Simulation summary

W3RuIr2 (P4/mmm); DFT-LDA; average DOS within approximately ±0.2 eV of the Fermi level: 0.661 states/eV per atom
(100) Ir$_{2}$Si surface (Pnma, #62), 5.3 Å thin film; HSEsol (remark: doubtful); average DOS within approximately ±0.2 eV of the Fermi level: 0.460 states/eV per atom
(001) Ca$_{4}$Rh$_{2}$Zn$_{3}$ surface (C2/m, #12), 13.1 Å thin film; DFT (r2SCAN) (remark: doubtful); average DOS within approximately ±0.2 eV of the Fermi level: 0.593 states/eV per atom
(110) Al$_{4}$Ir$_{5}$W surface (P4/mmm, #123), 6.2 Å thin film; hybrid DFT (HSE06); average DOS within approximately ±0.2 eV of the Fermi level: 0.432 states/eV per atom
(010) Ga$_{5}$InMg$_{6}$ surface (C2/m, #12), 12.9 Å thin film; hybrid DFT (HSE06) (remark: doubtful); average DOS within approximately ±0.2 eV of the Fermi level: 0.332 states/eV per atom
(11$\bar{2}$0) CuF$_{6}$LiNa surface (P312, #149), 10.1 Å thin film; r2SCAN+D3(BJ)-ATM; average DOS within approximately ±0.2 eV of the Fermi level: 0.301 states/eV per atom; electron spin polarization in an energy window around E$_{F}$: -2.52 %; maximum site-projected spin moment: 1.011 Bohr magnetons
Au4CuGa, (010) film, about 11 Å thick ({001} on the underlying tetragonal axes); hybrid DFT (HSE06); average DOS within approximately ±0.2 eV of the Fermi level: 0.282 states/eV per atom
(010) AgRh$_{2}$Zn$_{3}$ surface (Cmmm, #65), 6.3 Å thin film; DFT (r2SCAN); average DOS within approximately ±0.2 eV of the Fermi level: 0.312 states/eV per atom
(11$\bar{2}$0) Cu$_{2}$GeSnY$_{2}$ surface (P3m1, #156), 6.5 Å thin film; r2SCAN+SOC; average DOS within approximately ±0.2 eV of the Fermi level: 0.536 states/eV per atom
Mo$_{2}$S$_{3}$Se$_{3}$Ta (Cm, #8); HISS; average DOS within approximately ±0.2 eV of the Fermi level: 0.228 states/eV per atom
Li (metallic lithium), (0001)-oriented film, around 15 angstroms thick, outermost lithium swapped out for magnesium; DFT (r2SCAN); average DOS within approximately ±0.2 eV of the Fermi level: 0.487 states/eV per atom
LuCu2Si2 (I4/mmm), (100) surface, 3.9 Å film; HSEsol+SOC; average DOS within approximately ±0.2 eV of the Fermi level: 0.191 states/eV per atom
(001) Ag$_{8}$Cu surface (C2/m, #12), 10.7 Å thin film; DFT (PBEsol) (remark: doubtful); average DOS within approximately ±0.2 eV of the Fermi level: 0.295 states/eV per atom
(110) L10 RhV surface, 21.0 Å thin film; HISS; average DOS within approximately ±0.2 eV of the Fermi level: 0.675 states/eV per atom
(010) Ba$_{2}$FN$_{2}$ surface (C2/c, #15), 4.1 Å thin film; DFT (r2SCAN); average DOS within approximately ±0.2 eV of the Fermi level: 0.439 states/eV per atom
(110) CaPt$_{2}$Y surface (P4/mmm, #123), 9.8 Å thin film; MS-PBEl; average DOS within approximately ±0.2 eV of the Fermi level: 0.507 states/eV per atom